α-quartz SiO₂(101̄0) with 7.6 vicinal silanols per nm², surface O atom (bonded to Si, and to W of the adsorbate; 0.1 Å above the adsorbate-free surface's top heavy atom) beside the adsorbed product of the step O-H* + WF6 → O-WF5* + HF, coverage 0.76 per nm²
functional: r2SCAN on r2SCAN+rVV10 geometries
remark: the product may have lower forms
ground-state Bader charge of O: -1.27 e
Bader charge on core-ionised O, counting the hole's positive charge: -0.78 e

a free-standing (101) film of 12 cation layers cut from polar orthorhombic (Pca21) HfO2, polar axis c, 1×2 cell, with 1 × (O²⁻ added on the positive face and O²⁻ taken off on the negative face) per 73 Å² cell
functional: LDA on r2SCAN+rVV10 geometries
remark: not checked against measurements; the bare film is only metastable
reaction energy per pair of charges placed on the surfaces, relative to the clean slab (negative if favourable): -3.029 eV